First-principles data

Within r2SCAN+rVV10, the (101̄1) facet of palladium germanide (Pd₃Ge₄) (R3̄m) is found to have a work function of 4.73 eV.
Mg5Se4S (I-4m2) was studied in HSEsol, where its computed band gap equals 3.63 eV.
Within HSE06, of the electrons alone, at long wavelengths, BaBe3O4 (P-62c) is found to have a birefringence of 0.024 and a refractive index of 1.759.
Within DFT (r2SCAN), the (111) L21 Co₂NbAl surface is found to have a work function of 4.55 eV.